Calculations on interstitial F next to interstitial F in α-quartz SiO2 (P3221) (charge -1, spin 1/2, about C1 symmetry, nucleus: O with 2 Si at 1.63 to 1.75 Å, 2.25 Å from the atom with the most spin) with r2SCAN on HSE06 geometries (remark: this charge is never the stable one; HSE06, which gave the structure, may spread the hole too far; in a test radical the isotropic part was over 25% off the all-electron value) yield a ¹⁷O isotropic hyperfine coupling constant of -53.8 MHz and a ¹⁷O dipolar hyperfine coupling T (A∥ = a_iso + 2T) of -58.8 MHz. With DD-PBE0 on HSE06 geometries, we obtain for the vacancy–fluorine complex (V_{O}–F_{O}) in m-zirconium oxide (charge 0, spin 1/2, on the O site with 4 Zr at a mean 2.21 Å and the O site with 3 Zr at a mean 2.09 Å, about C1 symmetry, nucleus: O with 4 Zr at 2.13 to 2.31 Å, 3.95 Å from the atom with the most spin) a ¹⁷O isotropic hyperfine coupling constant of -3.22 MHz, a ¹⁷O dipolar hyperfine coupling T (A∥ = a_iso + 2T) of -3.00 MHz, a ¹⁷O NQCC of -1.27 MHz and a local spin population from Voronoi analysis of 0.038 electrons. With r2SCAN on HSE06 geometries, we obtain for copper substituting for titanium in rutile titania (charge -1, spin 1, about D2h symmetry, nucleus: O with 2 Ti at 1.91 to 1.92 Å and 1 Cu at 1.99 Å, 1.99 Å from the atom with the most spin, mean of 2 alike) (remark: in a test radical the isotropic part was over 25% off the all-electron value) a ¹⁷O isotropic hyperfine coupling constant of -32.4 MHz and a ¹⁷O dipolar hyperfine coupling T (A∥ = a_iso + 2T) of -9.42 MHz. Calculations on phosphorus substituting for hafnium in monoclinic hafnium dioxide (charge 0, spin 1/2, about C1 symmetry, nucleus: O with 3 Hf at 2.06 to 2.16 Å, 2.76 Å from the atom with the most spin) with DD-PBE0 on HSE06 geometries (remark: this charge is never the stable one) yield a ¹⁷O isotropic hyperfine coupling constant of -14.8 MHz, a ¹⁷O dipolar hyperfine coupling T (A∥ = a_iso + 2T) of -4.15 MHz, a ¹⁷O NQCC of -0.91 MHz and a local spin population from Voronoi analysis of 0.030 electrons. Calculations on the vacancy–oxygen complex (V_{Si}–O_{N}) in sinoite (disilicon dinitride oxide) (charge 0, spin 1/2, about C1 symmetry, nucleus: O with 2 Si at 1.62 to 1.64 Å, 3.56 Å from the atom with the most spin) with DD-PBE0 on HSE06 geometries yield a ¹⁷O isotropic hyperfine coupling constant of -17.2 MHz, a ¹⁷O dipolar hyperfine coupling T (A∥ = a_iso + 2T) of -2.55 MHz, a ¹⁷O NQCC of -5.81 MHz and a local spin population from Voronoi analysis of 0.015 electrons. Calculations on iron substituting for aluminum in corundum (aluminium oxide) (charge -1, spin 2, about C1 symmetry, nucleus: O with 3 Al at 1.80 to 1.92 Å and 1 Fe at 2.00 Å, 2.0 Å from the atom with the most spin) with PBEsol on HSE06 geometries yield a ¹⁷O isotropic hyperfine coupling constant of -9.51 MHz, a ¹⁷O dipolar hyperfine coupling T (A∥ = a_iso + 2T) of -2.21 MHz, a ¹⁷O NQCC of 1.72 MHz and a local spin population from Voronoi analysis of 0.067 electrons. With DD-PBE0 on HSE06 geometries, we obtain for a gallium self-interstitial in indium gallium zinc oxide (P2/m, No. 10) (Ga and Zn ordered in rows, charge +2, spin 1/2, about Cs symmetry, nucleus: O with 1 Ga at 1.91 Å, 1 Zn at 2.08 Å and 2 In at 2.22 Å, 2.96 Å from the atom with the most spin, mean of 2 alike) (remark: this charge is never the stable one) a ¹⁷O isotropic hyperfine coupling constant of -88.2 MHz, a ¹⁷O dipolar hyperfine coupling T (A∥ = a_iso + 2T) of -12.6 MHz, a ¹⁷O NQCC of -2.67 MHz and a local spin population from Voronoi analysis of 0.084 electrons. With r2SCAN on HSE06 geometries, we obtain for the vacancy–vacancy complex (V_{Zn}–V_{O}) in zincite (zinc(II) oxide) (charge +1, spin 1/2, about C1 symmetry, nucleus: O with 4 Zn at 1.95 to 1.98 Å, 3.02 Å from the atom with the most spin) (remark: in a test radical the isotropic part was over 25% off the all-electron value) a ¹⁷O isotropic hyperfine coupling constant of -4.98 MHz and a ¹⁷O dipolar hyperfine coupling T (A∥ = a_iso + 2T) of -7.64 MHz. Calculations on the vacancy–zinc complex (V_{In}–Zn_{In}) in cubic indium sesquioxide (charge -1, spin 1/2, on the In site with 6 O at a mean 2.18 Å and the In site with 6 O at a mean 2.19 Å, about C1 symmetry, nucleus: O with 1 O at 1.31 Å and 1 In at 2.47 Å, with the most spin) with PBEsol on HSE06 geometries yield a ¹⁷O isotropic hyperfine coupling constant of -24.5 MHz, a ¹⁷O dipolar hyperfine coupling T (A∥ = a_iso + 2T) of -84.3 MHz, a ¹⁷O NQCC of 14.1 MHz and a local spin population from Voronoi analysis of 0.505 electrons. Calculations on iron substituting for hafnium in ordered Hf0.5Zr0.5O2 (Pc, No. 7) (polar orthorhombic phase, Hf and Zr in alternate (001) planes, charge 0, spin 3, about C1 symmetry, nucleus: O with 2 Zr at 2.02 to 2.15 Å and 1 Fe at 2.03 Å, 2.03 Å from the atom with the most spin) with PBEsol on HSE06 geometries (remark: a lower, rearranged state exists; not a gapped ground state in this method) yield a ¹⁷O isotropic hyperfine coupling constant of -9.80 MHz, a ¹⁷O dipolar hyperfine coupling T (A∥ = a_iso + 2T) of -2.49 MHz and a local spin population from Voronoi analysis of 0.155 electrons. Calculations on the hydrogen–vacancy complex (H_{i}–V_{O}) in hafnon (hafnium orthosilicate) (charge -2, spin 1/2, about C1 symmetry, nucleus: O with 1 Si at 1.62 Å and 2 Hf at 2.09 to 2.27 Å, 2.27 Å from the atom with the most spin) with r2SCAN on HSE06 geometries (remark: in a test radical the isotropic part was over 25% off the all-electron value) yield a ¹⁷O isotropic hyperfine coupling constant of -10.1 MHz and a ¹⁷O dipolar hyperfine coupling T (A∥ = a_iso + 2T) of -3.88 MHz.